ZrTa<sub>5</sub>Nb<sub>4</sub> (101) surface (P4/mmm), 9.7 Å film; PBEsol; near-Fermi-level density of states (DOS, window half-width ≈ 0.2 eV) 1.102 states/eV per atom
MnNi<sub>5</sub> (010) surface (Cmmm), 20.9 Å film; HSE06; near-Fermi-level density of states (DOS, window half-width ≈ 0.2 eV) 0.238 states/eV per atom; spin polarization near the Fermi level -6.63 %; highest spin moment of any atom 3.850 μB
Ru<sub>5</sub>PdGa<sub>6</sub> (C2/m), Zn on the Ga site (next to 6 Ga, 1 Pd and 7 Ru), 1 in 12; r2SCAN; unit-cell edge length a 7.370 angstrom; lattice parameter b 12.73 angstrom; lattice parameter c 4.252 angstrom; average nearest-neighbor distance at the 14-coordinate dopant site 2.777 angstrom; volumetric strain based on volume per atom -0.025 %
Y<sub>2</sub>S<sub>3</sub> (Pnma), As on the S site (5-fold site), 8.33% As; r2SCAN; computed E<sub>LUMO</sub> − E<sub>HOMO</sub> 0.091 eV
Y<sub>3</sub>Sb<sub>2</sub>Se (P-3m1); PET-OMAD-S (machine-learned potential); incompressibility 67 GPa
Ta<sub>2</sub>WMoS<sub>8</sub> (Imm2), Br on the S site (site 4 of 4), 1 in 16; HSE06+D3(BJ); substitution energy 0.93 eV
Ti<sub>3</sub>TaNb<sub>2</sub>Ru<sub>6</sub> (10-10) surface (P-3m1), 7.6 Å film; r2SCAN; mean nearest-neighbor separation 2.539 angstrom; z<sub>max</sub> − z<sub>min</sub> of the slab's atomic positions 6.213 angstrom; shortest interatomic distance d<sub>min</sub> 2.436 angstrom
A15 Mo<sub>3</sub>Sn (Pm-3n), Ge on the Mo site, 1 in 24; r²SCAN+D3(BJ)-ATM; substitution energy 1.58 eV
TaNbMoRh (F-43m), Ag substituting for Rh, 1 in 8; HSE06 (remark: doubtful: it includes the strain energy of another functional's geometry); substitution energy 2.28 eV
Ta4AlC3 (P63/mmc), Pd substituting for Ta (6-fold site), 12.5% Pd; AM05; near-Fermi-level density of states (DOS, window half-width ≈ 0.4 eV) 0.279 states/eV per atom
WMoCr (P3m1), (11-20) surface, 6.5 Å film; r2SCAN; surface energy 3.36 J/m²
V<sub>5</sub>WRu<sub>4</sub> (110) surface (P4/mmm), 4.2 Å film; r2SCAN (remark: doubtful); near-Fermi-level density of states (DOS, window half-width ≈ 0.2 eV) 0.931 states/eV per atom
ScNi<sub>7</sub> (P-6m2), neutral Ni vacancy defect (site 1 of 3), 24-atom cell; PBEsol; mean outward NN displacement Δr around the defect -0.013 angstrom; largest host-atom relaxation distance 0.028 angstrom
Y<sub>2</sub>IrNi (010) surface (Amm2), 11.6 Å film; TM; vacuum work function 3.48 eV
Y<sub>5</sub>ScAl<sub>4</sub> (110) surface (P4/mmm), 10.1 Å film; HSE06; computed bandgap energy 0.00 eV
MgAuSb (F-43m), (110) surface, 9.1 Å film; SevenNet-l3i5 (machine-learned potential); surface energy 0.41 J/m²